| crystal | symmetry | case | method | remark | result |
|---|---|---|---|---|---|
| trigonal LaCeCu2Sn2 | P-3m1 | - | GGA-PBE | doubtful | density of states within about 0.2 eV of the Fermi level 1.545 states/eV per atom; spin polarisation near the Fermi level 79.41 % |
| monoclinic ordered AuIn0.5Ga0.5O2 | C2/m | uniaxial strain ε = -3% along [001] | r²SCAN | doubtful: the gap is so narrow that the bands may be crossed or inverted | calculated band gap 0.10 eV |